Calculated properties

PBE run on WMoN2 (P3m1), neutral B interstitial, 36-atom cell, from the pure elements finished: E_f = 0.1 eV
PBE run on BiIn2 (11-20) surface (P-6m2, no. 187), film thickness 13.6 Å (remark: doubtful: it includes the strain energy of another functional's geometry) finished: surface energy γ = 0.3 J/m^2
PBE run on BiSb3Se2Te4, sheet finished: CBM effective mass = 0.10 m_e
PBEsol run on Rh2ThSi2 (I4/mmm, no. 139), Bi dopant on a Si site (Bi_Si), substitution level 1/10 finished: ΔE_sub = 2.7 eV
rigid-ion Morse (force field) run on Ti2Mg4SiGeO12 (R3, no. 146) finished: c44 = 58.57 GPa, frequency of the highest optical mode at Γ in the computed cell = 847.7 cm^-1
rVV10 run on NbTa3S8 (P-3m1, no. 164) finished: volume per atom = 20 A^3/atom
PBE run on NbTaN (P4/nmm, no. 129) finished: volume per atom = 13 A^3/atom
PBEsol run on K4Se5S (Cm, no. 8) finished: density = 3.337 g cm⁻³, average nearest-neighbor distance = 2.690 Å, lattice constant a = 10.51 Å, length of lattice vector b = 7.428 Å, c lattice constant = 7.433 Å, β angle of the conventional unit cell = 90.66 deg
r2SCAN run on indium(III) nitride (InN), slab model of the (11-20) surface, film thickness ~7 Å finished: valence band maximum below the vacuum level = 5.5 eV
PBEsol run on WGeSi (I4mm, no. 107), neutral Ge-on-W antisite defect (Ge_W), pure-element reservoirs, 27-atom supercell finished: E_f = 4.0 eV
PBEsol run on NbW (Cmmm) finished: volume per atom = 16 A^3/atom
PW91 run on MgZnTe2 (Pmn21), (100) surface, 8.9 Å film finished: valence band maximum below the vacuum level = 5.6 eV
SevenNet-l3i5 (machine-learned potential) run on Si3GeO8 (P3m1, no. 156) (remark: doubtful: the cell and its end members may not have kept one structure) finished: ΔH_mix relative to SiO2 (P63/mmc) and GeO2 (P63/mmc) = 8.494 meV per atom
SevenNet-l3i5 (machine-learned potential) run on IrCoSi2 (P21) finished: volume per atom = 12 A^3/atom
PBE run on Hf2Zr2Se5S3, sheet finished: mixing energy relative to isostructural HfZrSe4 and HfZrS4 sheets = 1.294 meV per atom
LDA run on ZnAl2 (P-3m1), neutral C interstitial, 24-atom cell, Zn-rich (remark: doubtful) finished: E_f = 1.5 eV